RbB$_3$N$_2$H$_{12}$ (P2$_1$/c, no. 14) | r²SCAN | average atomic basin volume of rubidium from Bader analysis: 28.2 Å^3 | average atomic basin volume of boron from Bader analysis: 2.9 Å^3 | average atomic basin volume of nitrogen from Bader analysis: 12.8 Å^3 | average atomic basin volume of hydrogen from Bader analysis: 8.9 Å^3
ZnPdMg (Cmcm, no. 63) | r²SCAN | average atomic basin volume of magnesium from Bader analysis: 5.6 Å^3 | average atomic basin volume of palladium from Bader analysis: 24.6 Å^3 | average atomic basin volume of zinc from Bader analysis: 15.5 Å^3
CaN$_2$H$_6$Br$_2$ (C2/m, no. 12) | r2SCAN+rVV10 | average atomic basin volume of calcium from Bader analysis: 13.3 Å^3 | average atomic basin volume of nitrogen from Bader analysis: 19.4 Å^3 | average atomic basin volume of hydrogen from Bader analysis: 4.2 Å^3 | average atomic basin volume of bromine from Bader analysis: 43.2 Å^3
Cu2FeV3(PO4)6 (P1) | r2SCAN+U | average atomic basin volume of copper from Bader analysis: 11.6 Å^3 | average atomic basin volume of iron from Bader analysis: 7.3 Å^3 | average atomic basin volume of vanadium from Bader analysis: 6.8 Å^3 | average atomic basin volume of phosphorus from Bader analysis: 2.8 Å^3 | average atomic basin volume of oxygen from Bader analysis: 14.9 Å^3
In$_2$RhEu (Cmcm, no. 63) | r²SCAN | average atomic basin volume of europium from Bader analysis: 20.5 Å^3 | average atomic basin volume of rhodium from Bader analysis: 23.3 Å^3 | average atomic basin volume of indium from Bader analysis: 23.9 Å^3
Sc4PtAu3 (Pmmm) | r²SCAN | average atomic basin volume of scandium from Bader analysis: 10.7 Å^3 | average atomic basin volume of platinum from Bader analysis: 27.4 Å^3 | average atomic basin volume of gold from Bader analysis: 27.1 Å^3
SrFr2P2O7 (C2/c) | r²SCAN | average atomic basin volume of francium from Bader analysis: 36.6 Å^3 | average atomic basin volume of strontium from Bader analysis: 17.6 Å^3 | average atomic basin volume of phosphorus from Bader analysis: 2.9 Å^3 | average atomic basin volume of oxygen from Bader analysis: 16.9 Å^3
Zn$_3$Pd$_2$La$_2$ (C2/m, no. 12) | r²SCAN | average atomic basin volume of lanthanum from Bader analysis: 23.4 Å^3 | average atomic basin volume of palladium from Bader analysis: 22.5 Å^3 | average atomic basin volume of zinc from Bader analysis: 18.0 Å^3